Crystal	Case	Theory	Remark	Result
gaseous HfH(NMe2)3	name: tris(dimethylamido)hydridohafnium	B2GP-PLYP-D3(BJ)//ωB97X-D3(BJ)	not checked against measurements; more diffuse functions might bind the anion more; the ion is at best metastable	adiabatic electron affinity EA_ad -0.70 eV; vertical detachment energy of the anion 0.10 eV
gas-phase reaction Ir(hfac)(CO)2 → Ir(hfac)(CO) + CO	hfac: hexafluoroacetylacetonate	RPBE//PBE0-D3(BJ)	not checked against measurements	298 K enthalpy of reaction 268.5 kJ/mol
amorphous InGaZnO4	Ga atom (with a share of the trapped electrons; neighbours O at 1.88, 1.91 and 1.93 Å; nearest metal Ga at 2.70 Å; 3.1 Å from the defect) at interstitial H (charge -1; as a hydroxyl; nearest metals Zn at 2.6 Å, Zn at 2.7 Å, In at 2.7 Å, Ga at 3.1 Å and Ga at 3.3 Å)	HSE06 on r2SCAN geometries	such values missed their lab check; a learned potential made the glass; metals trap two of the electrons, and in HSE06 such forms are almost never as stable as charge +1; includes a lasting rearrangement of the glass; the sign means little, as η is near 1	NQCC C_Q for Ga-71 -23.0 MHz; EFG asymmetry parameter η 0.90
reaction CH3CHC* → CH2CHC* + H* on Si-terminated ZrSi2(021) (axes c < a < b)	-	rev-vdW-DF2	not checked against measurements	energy of reaction with all species adsorbed separately -0.34 eV